DFT results

Q: What does r²SCAN give for Ti$_4$Li$_6$Te$_9$ in No. 164?
A: The formation energy is -0.9 eV atom⁻¹.

Task: estimate the HSE06+D3 result for Cu$_{15}$K$_{13}$Te$_{14}$ in No. 1.
Answer: formation energy -0.6 eV atom⁻¹

Task: estimate the r²SCAN result for GaCu$_2$Ge in No. 164.
Answer: formation energy 0.0 eV atom⁻¹

Q: What does r²SCAN+rVV10 give for ScInHfS5 in C2/c?
A: The formation energy is -1.6 eV atom⁻¹.

Q: What does r²SCAN give for SnCrSrAs$_2$ in No. 160?
A: The formation energy is -0.5 eV atom⁻¹.

Q: What does r²SCAN+rVV10 give for Ca$_2$SCl$_2$ in No. 166?
A: The formation energy is -2.7 eV atom⁻¹.

Task: estimate the r²SCAN result for U3Si in Immm (no spin).
Answer: formation energy -0.2 eV atom⁻¹
Measurements on U3Si (I4/mcm) find a formation enthalpy of -22 kcal/mol, or -0.239 eV/atom (298 K).

Q: What does r²SCAN give for MoCu$_2$O$_6$ in No. 2?
A: The formation energy is -1.2 eV atom⁻¹.

Q: What does r²SCAN give for Cu3MoO3 in Amm2?
A: The formation energy is -1.1 eV atom⁻¹.

Task: estimate the r²SCAN result for Ca$_3$CTe in No. 127.
Answer: formation energy -0.7 eV atom⁻¹

Q: What does r²SCAN give for AlB in No. 5?
A: The formation energy is 0.0 eV atom⁻¹.

Task: estimate the r²SCAN result for Zr$_4$BaSi$_2$ in No. 63.
Answer: formation energy -0.6 eV atom⁻¹